compound  space group  method  result  experiment
CsPb(BF4)3  Cm  r²SCAN shifted to the HSE06 gap  long-wavelength index of refraction 1.42; high-frequency dielectric constant 2.01; 589 nm refractive index 1.43; birefringence in the long-wavelength limit 0.006; Δn(589 nm) 0.007; Abbe's number 77  -
tetragonal MoSi  P4/nmm  r2SCAN  bulk modulus 234 GPa  -
orthorhombic Pd8AuAl2  Immm  r2SCAN  interband contribution to ε2 at 3 eV 10; interband contribution to ε2 at 5 eV 4.5  -
orthorhombic Na2FeSe2  Ibam  r2SCAN  Fe 3d orbital occupancy per atom 6.5; occupied Fe 3d band center relative to the valence band maximum -2.94 eV; Se 4p orbital occupancy per atom 5.1; occupied Se 4p band center relative to the valence band maximum -2.64 eV  -
orthorhombic Ca3YB24  Cmmm  r2SCAN  elastic stiffness C11 466 GPa; elastic stiffness C12 10.9 GPa; elastic stiffness C13 10.8 GPa; elastic stiffness C22 283 GPa; elastic stiffness C23 192 GPa; elastic stiffness C33 283 GPa  -
tetragonal La2Rh4BiSb3  P-4m2  r2SCAN  volume 22.3 A^3/atom  -
trigonal ZrTiCSe  P-3m1  r2SCAN  unscreened free-carrier plasma energy ħω_p 2.56 eV; smallest principal Drude plasma energy ħω_p 1.98 eV; lowest plasmon frequency 20.61 eV; total solar absorptance of an opaque surface 49 %; VLT (10 nm film) 39 %; width of the photon-energy range with hyperbolic dispersion 0.00 eV  -
orthorhombic W3CoB3  Cmcm  r2SCAN  density of states at the Fermi level with spin-orbit coupling 0.37 per eV per atom; SOC-corrected cohesive energy 6.98 eV/atom  -
Fe2P-type Pd2Ge  -  r2SCAN  interband ε2 averaged over 800–2500 nm 20  -
tetragonal Ca2NiZn4Ga3  P-4m2  r2SCAN  average atomic basin volume of calcium from Bader analysis 14.2 Å³; average atomic basin volume of nickel from Bader analysis 17.5 Å³; average atomic basin volume of zinc from Bader analysis 18.1 Å³; average atomic basin volume of gallium from Bader analysis 21.1 Å³  -
Sr2Pt3ZnAs4  P-4m2  r2SCAN  reflectivity at 450 nm 37 %; reflectivity at 550 nm 37 %; reflectivity at 633 nm 48 %; reflectivity at 650 nm 50 %  -
monoclinic Ba3LaPu2O9  C2/m  r2SCAN  dNN(Pu–O) 2.13 Å; dNN(La–O) 2.34 Å; dNN(Ba–O) 2.80 Å  -
Rh2TaGa  I4/mmm  r2SCAN  volume-normalized absorption cross section of a small nanosphere in water (400–700 nm) 8.0 μm²/μm³; volume-normalized absorption cross section of a small nanosphere in water (700–1350 nm) 4.2 μm²/μm³  -
trigonal RbPa(PO4)2  P-3  r2SCAN  energy above the hull (EAH) 0.0 meV/atom; atomisation energy per atom 5.92 eV/atom; calculated density 4.04 g cm⁻³; ΔEf with SOC -2.875 eV/atom  -
rhombohedral Sc3Rh4Al  R-3m  r2SCAN  volume 15.7 A^3/atom  -
tetragonal BaMg2AuSi  I4mm  r2SCAN  density of states at the Fermi level with spin-orbit coupling 0.39 per eV per atom  -
monoclinic CsLiCoI4  P21/m  r²SCAN+U+rVV10  dNN(Co–I) 2.58 Å; dNN(Li–I) 2.74 Å; dNN(Cs–I) 3.76 Å  -
PrMg2  Fd-3m  r2SCAN  interband contribution to ε2 at 3 eV 11; interband contribution to ε2 at 5 eV 4.5  -
monoclinic La2CdPtO6  P21/c  r2SCAN  hole effective mass along the b axis 1.9 m0; hole effective mass at 10° from the a axis 2.1 m0; hole mass 10° off the ab-plane normal 2.6 m0  -
tetragonal CaCu4Al2  I4/mmm  r2SCAN  bulk modulus 102 GPa  -
rhombohedral Sr2Cu6GaAl  R-3m  r2SCAN  Sr 4d PDOS at EF (states/eV/Sr atom) 0.55; Cu 3d PDOS at EF (states/eV/Cu atom) 0.11; Ga 4s PDOS at EF (states/eV/Ga atom) 0.035; Ga 4p PDOS at EF (states/eV/Ga atom) 0.68; Al 3p PDOS at EF (states/eV/Al atom) 0.80  -
orthorhombic La3Pd2Sn7  Cmmm  r2SCAN  La 5d PDOS at EF (states/eV/La atom) 0.45; La 4f PDOS at EF (states/eV/La atom) 0.089; Pd 4d PDOS at EF (states/eV/Pd atom) 0.15; Sn 5s PDOS at EF (states/eV/Sn atom) 0.047; Sn 5p PDOS at EF (states/eV/Sn atom) 0.23  -
Ca2CrWO6  P-1  r²SCAN+U  formation energy from the elements -2.77 eV/atom  -
rhombohedral Ba6PdAu  R-3  r2SCAN  d(log moment)/d(log volume) -0.10; bulk modulus under hydrostatic loading 13.0 GPa  -
trigonal InAlVF6  P312  r²SCAN+U  magnetic moment on the vanadium atom 2.29 μB  -
cubic YNi4Ag  F-43m  r²SCAN+SOC  spin-only magnetisation 0.19 T  -
orthorhombic Sc4Ga3Si  Pmm2  r2SCAN  ρλ figure of merit along the worst transport axis 26.8 ×10⁻¹⁶ Ω m²; degree of transport spin polarisation 15 %  -
orthorhombic RbFe2Te3  Cmcm  r²SCAN+SOC  Fe orbital moment for magnetization along [1 0.02 0] 0.104 μB; orbital moment of Fe for c-axis magnetisation 0.107 μB  -
monoclinic lanthanum calcium borate (CaLa2B10O19)  C2  HSE06  calculated Eg^dir 7.62 eV; calculated electronic band gap Eg with SOC included 7.53 eV  band gap 8.3 eV
monoclinic La2NiGeN  P21/m  r2SCAN  elastic stiffness C46 -3.7 GPa  -
K2Al2H2O3  C2/m  r2SCAN  energy above the hull (EAH) 0.0 meV/atom; atomisation energy per atom 4.44 eV/atom; calculated density 2.19 g cm⁻³  -
monoclinic CsVH2Cl8  C2/m  r²SCAN+rVV10  V quadrupolar coupling constant CQ (absolute value) 0.818 MHz; highest NQR transition frequency for V 0.162 MHz; principal component of the electric field gradient at the hydrogen site 1.97 ×10²¹ V/m²; asymmetry parameter η of the H EFG tensor 0.00; H quadrupolar coupling constant CQ (absolute value) 0.136 MHz; highest NQR transition frequency for H 0.102 MHz  -